compound & space group & system & theory & remark & result \\
\hline
the reaction HCOOH* → HCOO* + H* on Ir(211) precovered with 1.8 CH2CHCH2 per nm² & - & 1.09 nm² cell & harmonic transition-state theory on r2SCAN+rVV10//rev-vdW-DF2 & the same calculation in rev-vdW-DF2 missed its lab check on clean surfaces' barriers; the barrier may be too low, as DFT didn't follow the whole path; any barrier to entering the layer is left out & common logarithm of the reaction probability per surface collision from the gas phase at 300 °C, layer blocking not included 0.0 \\
baddeleyite-type HfO$_{2}$ & - & Sc at the Hf position adjacent to Y at the Hf position (ScHf–YHf), charge state 0 & r2SCAN & such values missed their lab check & ΔE$_{B}$(O 1s) w.r.t. perfect bulk (initial-state approx., 1 atom, 1.4 Å from defect center) -0.36 eV; ΔE$_{B}$(O 1s) w.r.t. perfect bulk (initial-state approx., 1 atom, 1.5 Å from defect center) -0.01 eV; ΔE$_{B}$(O 1s) w.r.t. perfect bulk (initial-state approx., 1 atom, 2.3 Å from defect center) 2.42 eV; ΔE$_{B}$(O 1s) w.r.t. perfect bulk (initial-state approx., 1 atom, 2.8 Å from defect center) 2.65 eV; ΔE$_{B}$(O 1s) w.r.t. perfect bulk (initial-state approx., 1 atom, 2.9 Å from defect center) -0.17 eV; initial-state O 1s BE shift vs. pristine bulk (one atom at 3.0 Å from the defect center, lower-valued of 2 distinct environments there) -0.36 eV \\
amorphous SiO2 with 4.1 Si-CH3 per nm² & - & one impact of a neutral 15 eV Ar atom, incident along the normal, aimed at a point 0.1 Å from the highest Si atom, on a line that passes 1.28 Å from H 1.7 Å above the top and 1.40 Å from C 0.8 Å above the top, slab at 0 K, depths below the host's highest atom, negative above it & r2SCAN molecular dynamics & the total energy wasn't well conserved; one trajectory, not a mean; a learned potential made the glass & kinetic energy of the substrate at t = 46.3 fs 4.35 eV; kinetic energy of the substrate at t = 68.8 fs 5.91 eV; kinetic energy of the substrate at t = 86.8 fs 7.07 eV; kinetic energy of the substrate at t = 104.5 fs 6.04 eV; kinetic energy of the substrate at t = 139 fs 5.60 eV; kinetic energy of the substrate at t = 155.5 fs 4.87 eV \\
4H-SiC & P63mc & Ga on Si's site next to Sc on Si's site, 4H polytype, charge -1, spin 1/2, on the hexagonal site of Si and the quasi-cubic site of Si, about Cs symmetry, nucleus: C with 3 Si at 1.84 to 1.85 Å and 1 Ga at 1.98 Å, 3.11 Å from the atom with the most spin, mean of 2 alike & DD-PBE0 on HSE06 geometries & - & A$_{iso}$(¹³C) 4.08 MHz; anisotropic ¹³C HFC A$_{aniso}$ (A∥ = A$_{iso}$ + 2A_aniso) 3.56 MHz; net spin within the atom's Voronoi cell 0.032 electrons \\